Simulation summary

Q: What does r2SCAN-L give for InGa3PNSb2 (Pmm2)?
A: The electronic density of states near the Fermi level (within about 0.2 eV) is 0.172 states/eV per atom.

Task: estimate the DD-r2SCANH result for LaTaO4 (Pbca) (+2.4% biaxial strain in the (001) plane).
Answer: calculated bandgap 5.20 eV

Q: What does PBEsol give for Nb2PtLi3 (Pmm2) (on the lattice of Nb2PtPd3)?
A: The electronic density of states near the Fermi level (within about 0.2 eV) is 0.659 states/eV per atom.

Q: What does HSE06 give for rhombohedral ordered Sn0.5Ge0.5Se0.5Te0.5 (R3m) ((10-10)-plane biaxial strain: +1%)?
A: The calculated min. direct gap is 0.690 eV, the energy relative to the unstrained structure is 0.888 meV per atom and the mean in-plane stress (negative in compression) is 0.593 GPa.

Q: What does r²SCAN give for trigonal Hg4Zn2S3Te3 (P3m1)?
A: The volume per atom is 28.4 A^3/atom.

Task: estimate the PBEsol result for MgHgS2 (Pmc21).
Answer: direction-averaged hole mass mh (harmonic mean) 0.466 m0, VRH shear modulus G 16.33 GPa, Young's modulus E in the Hill approximation 44.83 GPa, Poisson's ratio (Voigt–Reuss–Hill average) 0.372 and longitudinal sound velocity vl (polycrystalline) 4.000 km/s

Task: estimate the TM result for orthorhombic Fe3In2B2 (Cmmm) (in the ferromagnetic phase).
Answer: electronic density of states near the Fermi level (within about 0.4 eV) 0.494 states/eV per atom, spin polarization ratio near the Fermi energy -22.86 % and largest atomic spin magnetic moment 2.197 μB

Task: estimate the HSE06 result for triclinic CdPb5S2Se4 (P1).
Answer: calculated bandgap 1.01 eV